Computed values

With a collision-limit estimate on ωB97M-V//PBE0-D3(BJ), we obtain for the gas-phase reaction NbF4(NHtBu) → NbF4 + NHtBu (remark: not checked against measurements) a log10 of an upper bound on the high-pressure rate constant in s⁻¹ (200 °C) of -15.0, a log10 of an upper bound on the high-pressure rate constant in s⁻¹ (300 °C) of -8.9 and a log10 of an upper bound on the high-pressure rate constant in s⁻¹ (400 °C) of -4.5.
With DD-PBE0 on HSE06 geometries, we obtain for a B dopant on a Mg site in magnesium monoxide (charge 0, spin 1/2, about C3v symmetry, nucleus: Mg with 6 O at 1.96 to 2.13 Å, 4.7 Å from the atom with the most spin, mean of 3 alike) (remark: the isotropic part lacks core polarization) an isotropic ²⁵Mg hyperfine coupling a of -2.65 MHz and an axial ²⁵Mg hyperfine coupling b (A∥ = a + 2b) of -0.17 MHz.
With DFT-r2SCAN, we obtain for a Ga atom (bonded to 4 O; 3.04 Å from the defect) at an O vacancy holding one H (charge -1; as H on metal; the missing O was bonded to 3 In and 1 Ga; nearest metals Zn at 1.4 Å, In at 1.8 Å, In at 2.3 Å, Ga at 3.0 Å and Ga at 3.5 Å) in low-density amorphous InGaZnO₄ (5.53 g/cm³) (remark: such values missed their lab check; a learned potential made the glass; metals trap two of the electrons, and in HSE06 such forms are almost never as stable as charge +1; includes a lasting rearrangement of the glass) a quadrupole coupling C_Q of ⁷¹Ga of -7.1 MHz and a field-gradient asymmetry η of 0.52.
Calculations on MoOBr₃ on the Mo/Si-terminated (110) surface of tetragonal MoSi₂ with rev-vdW-DF2 (remark: this method missed its lab check on binding energies) yield a harmonic free energy of adsorption at 10 Pa (200 °C) of -3.41 eV, a harmonic free energy of adsorption at 10 Pa (300 °C) of -3.10 eV and a harmonic free energy of adsorption at 10 Pa (400 °C) of -2.79 eV.
With ωB97M-V//ωB97X-D3(BJ), we obtain for gaseous Se(NCO)2 (name: bis(isocyanato)selenium) (remark: not checked against measurements) a vertical ionization energy of 9.24 eV, an adiabatic ionization energy of 8.79 eV, a vertical electron affinity of 0.09 eV, an adiabatic electron affinity of 2.22 eV and an anion vertical detachment energy of 3.98 eV.
Calculations on an O atom (bonded to 4 In; 3.01 Å from the defect) at an O vacancy (charge +2; the missing O was bonded to 3 In; nearest metals In at 1.7 Å, In at 2.3 Å, In at 2.4 Å, In at 3.1 Å and In at 3.3 Å) in amorphous phase of In-Ga-Zn-O with 10:1:1 cation stoichiometry with DFT-r2SCAN (remark: not checked against measurements; a learned potential made the glass; includes a lasting rearrangement of the glass; without the cell's charged background, about 0.2 eV higher per unit of positive charge; with the core hole its sign may differ) yield an initial-state O 1s binding-energy shift (relative to its element's mean in the defect-free film) of 0.74 eV and an initial-state O 1s binding-energy shift (relative to the same atom without the defect) of -0.29 eV.
With r²SCAN+rVV10, we obtain for the band of the twist of SiH2 bonded to Ge and Si (mixed with the wag of SiH2 bonded to Ge and Si; one mode per cell) at the reacting site after the step Si2H6(g) → Si2H5* + H* (at the two atoms of one dimer (bare Si and bare Ge)) on pristine Si(001)(2×1) (simulation cell of 2.4 nm²) (remark: the product may have lower forms) a share of the named motion in the band of 44 %.
With LAK + Landauer transport, we obtain for O at the asymmetric 61.9° grain boundary (1 -5 5)/(-7 -1 1) (Σ17) in bcc Mo (putative ground state, 2.82 solutes/nm²) (remark: the same calculation in r2SCAN missed its lab check on pure metals' clean boundaries; the solute changed the boundary's structure; a lower structure may exist) a specific resistance added to the clean boundary's of 0.199 fΩ m², a specific resistance of 1.22 fΩ m², a mean electron reflection probability (incident from the (1 -5 5) grain) of 57.5 %, a mean electron reflection probability (incident from the (-7 -1 1) grain) of 60.0 % and a Landauer conductance per area of 0.4801 ×10¹⁵ S/m².
With transition-state theory on ωB97M(2)//PBE0-D3(BJ), we obtain for the gas-phase reaction SnCl4 + HF → SnFCl3 + HCl (remark: not checked against measurements; the barrier from the reactants' complex may be much higher) a log10 of the rate per molecule in s⁻¹ under 100 Pa of the co-reactant (200 °C) of -3.8, a log10 of the rate per molecule in s⁻¹ under 100 Pa of the co-reactant (300 °C) of -2.6 and a log10 of the rate per molecule in s⁻¹ under 100 Pa of the co-reactant (400 °C) of -1.7.
With DFT-r2SCAN, we obtain for a Ru dopant on a Pb site in tetragonal lead(II) titanate [No. 99] (remark: the spin is unsure) a local moment on the Ru atom (charge 0, in its PAW sphere) of 1.78 μB and a local moment on the Ru atom (charge -1, in its PAW sphere) of 0.84 μB.
With r²SCAN-D4//ωB97X-D3(BJ), we obtain for the gas-phase dissociative ionization e⁻ + WHCl5 → WCl5 + H⁺ + 2 e⁻ (remark: not checked against measurements) a thermochemical threshold energy at 0 K of 15.05 eV.
With RPBE//rev-vdW-DF2, we obtain for BBB adsorbate on Si-terminated RhSi(011) with the MnP structure (lattice axes b < a < c) (remark: the same calculation in rev-vdW-DF2 missed its lab check) a formation energy (against BH3(g) and H2(g)) of -0.72 eV.
With DFT-r2SCAN, we obtain for an O atom (bonded to 3 In; 2.97 Å from the defect) at interstitial H (charge +1; as a hydroxyl; nearest metals Zn at 2.5 Å, In at 2.6 Å, In at 2.9 Å, In at 3.1 Å and Ga at 3.2 Å) in amorphous In-Ga-Zn oxide (In:Ga:Zn = 4:2:3) (remark: such values missed their lab check; a learned potential made the glass) a quadrupole coupling C_Q of ¹⁷O of 6.40 MHz and a field-gradient asymmetry η of 0.71.
With ωB97M-V//ωB97X-D3(BJ), we obtain for Br⁻ production by DEA to gas-phase CFBr with CF as the neutral fragment (remark: not checked against measurements) a thermochemical threshold energy at 0 K of -0.58 eV.
With optB88-vdW//rev-vdW-DF2, we obtain for H/γ-TiAl(110) (Al termination) (remark: the same calculation in rev-vdW-DF2 missed its lab check) a formation energy (against H2(g)) of -0.55 eV.
With r²SCAN+rVV10, we obtain for SiH(NMe2)3 adsorbed on θ-TaN(0001), with a full layer of NH in the places of the next N (not dissociated, surface concentration 1.12E14 cm-2) (remark: not checked against measurements; an idealized termination) an adsorption energy (negative if bound) of -0.72 eV.
With ωB97X-D3(BJ), we obtain for gaseous Hf(NMe2)(OH) (name: (dimethylamido)(hydroxo)hafnium) a Hf-N distance of 2.004 Å, a Hf-O distance of 1.913 Å and a N-Hf-O angle of 133 degrees.
With RPBE + transition-state theory with a kT/h prefactor, we obtain for an O vacancy near the interface of SiO2 on Si0.75Ge0.25(001) strained to Si (0.9 Å into the Si0.75Ge0.25 from interface 1, total charge 0, reaction: Si-Si + H2O → Si-OH + H-Si) (remark: one path at one site in one model; not checked against measurements) a log10 of the zero-point-corrected forward rate per second (at 125 °C) of 0.9, a log10 of the zero-point-corrected forward rate per second (at 400 °C) of 6.1, a log10 of the zero-point-corrected reverse rate per second (at 125 °C) of -4.7 and a log10 of the zero-point-corrected reverse rate per second (at 400 °C) of 2.7.
Calculations on Ta-for-Ti substitution in amorphous Ti₄₂Si₈N₅₀ (site average) with PBEsol on r²SCAN geometries (remark: not checked against measurements; a learned potential made the glass; sites were chosen for an easy hop of the host's atom) yield a binding energy to a neighbouring Ti vacancy (positive if they attract) of 0.07 eV and a barrier to hop into a neighbouring Ti vacancy of 1.43 eV.
Calculations on tetragonal (P42/nmc) Hf₀.₅Zr₀.₅O₂:Y with Y at a cation-site fraction of 6.25% and compensating V_O at an O-site fraction of 1.56% (in-plane lattice fixed to the polar phase's (111) plane at +2% biaxial strain, most stable orientation of this phase, one Hf₁₅Zr₁₅Y₂O₆₃ special quasirandom structure) with DFT (LDA) (remark: not checked against measurements; the tetragonal cell is distorted, and is tetragonal only on average) yield a shortest edge of the pseudocubic cell of 5.064 Å, a middle edge of the pseudocubic cell of 5.080 Å and a longest edge of the pseudocubic cell of 5.158 Å.
Calculations on a vacancy–H defect pair (Va_Ga–Hᵢ) in gallium mononitride (lowest-energy configuration for each charge state) with DD-r²SCAN (remark: not checked against measurements) yield a lowest principal value of the elastic dipole (positive if it expands the crystal) (charge -1, Fermi level at the valence band top) of 0.9 eV, a middle principal value of the elastic dipole (positive if it expands the crystal) (charge -1, Fermi level at the valence band top) of 1.9 eV and a highest principal value of the elastic dipole (positive if it expands the crystal) (charge -1, Fermi level at the valence band top) of 5.7 eV.
Calculations on interstitial O in the subsurface of Ni/Si-terminated NiSi(111) (axes b < a < c, 1.3 O atoms/nm², most stable site up to 2.15 Å deep) with rev-vdW-DF2 (remark: this method missed its lab check on pure metals; a host atom moved far off its site; metastable, as a structure with a displaced host atom lies over 1 eV lower) yield an absorption energy (O taken from gaseous H2O minus H2, negative if exothermic) of 1.99 eV and an energy relative to O on the surface of 3.33 eV.
Calculations on an ordered monolayer of the thiol C18H38S (R-SH → RS* + ½ H2, R = octadecyl) on clean Rh(111) (4.02 molecules/nm², 1 per cell) with rev-vdW-DF2 (remark: this kind of calculation missed its lab check; such tilts were far too large) yield a tilt of the tails from the surface normal of 46 degrees.
Calculations on gaseous Ru(CO)3(thf)⁺ (doublet, cation of: tricarbonyl(tetrahydrofuran)ruthenium) with ωB97X-D3(BJ) yield a shortest Ru-C distance (center to ligand) of 1.898 Å, a longest Ru-C distance (center to ligand) of 1.996 Å, a Ru-O distance (center to ligand) of 2.122 Å, a smallest C-Ru-C angle of 89 degrees, a largest C-Ru-C angle of 178 degrees and a smallest C-Ru-O angle of 91 degrees.
Calculations on layered hexagonal GaN co-doped with 4.17 cat% Ca and 2.08 cat% Nb, held flat (stress-free, Ga₄₅Ca₂NbN₄₈ SQS supercell, one configuration) with r²SCAN+rVV10 yield a mean Bader charge of Ga of 1.70 e, a mean Bader charge of Ca of 1.42 e, a mean Bader charge of Nb of 2.40 e and a mean Bader charge of N of -1.70 e.
With ωB97M-V//ωB97X-D3(BJ), we obtain for the gas-phase dissociation InMe2(O2CH)⁻ (rearranged) → InMe(O2CH) + CH3⁻ (remark: not checked against measurements) a dissociation energy at 0 K of 3.11 eV.
With optB88-vdW//rev-vdW-DF2, we obtain for the reaction cyclo[CH2CH2CHCHCH]* → CpH* + H* on Mo/N-terminated β-Mo2N(001) (remark: not checked against measurements) a reaction energy (each species adsorbed separately) of -0.31 eV.
Calculations on the second transition state in the aqueous cleavage of the Si-O bond of Si(OSiH3)3-OH (a cluster model of SiO2) by HF with HCl (3 further explicit waters, etchant at 1 mol/L, its parts already together, associative path; at this point: H transfer) with ωB97M-V/SMD//B3LYP-D4 yield a Si-O Wiberg bond order (bond to the leaving group) of 0.66, an intrinsic atomic orbital charge on the central Si of 1.91 e and an intrinsic atomic orbital charge on the leaving O of -0.84 e.
With r²SCAN+rVV10, we obtain for a freestanding ZrO₂ membrane with (111) faces and 3 cation layers, derived from the monoclinic P21/c polymorph (in-plane lattice: relaxed, reference area: as cut, surfaces: bare) (remark: not checked against measurements) a lower principal in-plane strain from the bulk's lattice (positive if tensile) of -3.93 %, a higher principal in-plane strain from the bulk's lattice (positive if tensile) of -0.67 % and an energy gained by relaxing the in-plane lattice of 52.3 meV per cation.
Calculations on the ledge along [011] on the (100) surface terminated by the Al layer of nickel monoaluminide [No. 221] (unreconstructed, one layer high, from the vicinal (2 -1 1) surface with terraces 4.0 Å wide, second lowest-energy edge termination in PBEsol at midway chemical potentials, whose least coordinated atom is Ni with 8 neighbours, with 1 fewer Al atom per period than the crystal and its terraces would have) with LDA on rescaled PBEsol geometries (remark: the same calculation in r2SCAN+rVV10 missed its lab check) yield a step formation energy per period (chemical potentials midway between the pure elements' limits) of 576 meV, a step formation energy per length (chemical potentials midway between the pure elements' limits) of 143.5 meV/Å, a step formation energy per period (Ni-rich, at pure Ni's chemical potential) of -134 meV and a step formation energy per period (Al-rich, at pure Al's chemical potential) of 1286 meV.
Calculations on Si on Ge's site next to interstitial H in diamond-cubic Ge [Fd-3m] (at the measured lattice, charge +1, C3v symmetry, atom: the defect's H, with 1 Si and 1 Ge as neighbours) with DFT-r2SCAN yield a single-atom (Einstein) wavenumber (stiffest axis, with all other atoms held) of 1953 cm-1, a single-atom (Einstein) wavenumber (middle axis, with all other atoms held) of 354 cm-1 and a single-atom (Einstein) wavenumber (softest axis, with all other atoms held) of 353 cm-1.
With DFT-r2SCAN, we obtain for N on O's site next to interstitial H in bixbyite In2O3 [Ia-3] (in its lowest form at each charge) (remark: not checked against measurements) a lowest principal value of the elastic dipole (positive if it expands the crystal) (charge 0) of 2.7 eV, a middle principal value of the elastic dipole (positive if it expands the crystal) (charge 0) of 3.8 eV and a highest principal value of the elastic dipole (positive if it expands the crystal) (charge 0) of 4.8 eV.